Calculated properties

When Rb4BiGa(IO3)10 in C2 is calculated with r²SCANh, the magnetic moment per atom is 0.00 Bohr magnetons per atom.

When BiTe$_2$ in C2/m is calculated with r²SCAN+rVV10, the magnetic moment per atom is 0.00 Bohr magnetons per atom.

We ran r²SCAN+rVV10 on InScSe$_3$ in R3m and found that its magnetic moment per atom is 0.00 Bohr magnetons per atom.

We ran r²SCAN+rVV10 on La$_2$OC$_2$N$_4$ in C2/c and found that its magnetic moment per atom is 0.00 Bohr magnetons per atom.

When Ho5CoSb2 in Pnma is calculated with r²SCAN+rVV10 (remark: 4f moments left out; the magnetic order is undecided), the magnetic moment per atom is 0.03 Bohr magnetons per atom.

When ordered TiGe$_{1.5}$Si$_{0.5}$ in Pmma is calculated with GGA-PBEsol, the magnetic moment per atom is 0.00 Bohr magnetons per atom.

We ran r²SCAN on Ti$_2$ZrN$_4$ in Cmcm and found that its magnetic moment per atom is 0.00 Bohr magnetons per atom.

When GaLaOSe$_2$ in Pca2$_1$ is calculated with r²SCAN, the magnetic moment per atom is 0.00 Bohr magnetons per atom.